| compound | space group | theory | energy relative to the P21/c phase [meV per atom] |
|---|---|---|---|
| orthorhombic ZnGeN2 | Pna2_1 | PET-OMat-S (machine-learned potential) | -69.98 |
| rutile HfO2 | P42/mnm | DFT-PBE | 23.72 |
| hexagonal WO3 | P6/mmm | PET-OMAD-S (machine-learned potential) | 24.82 |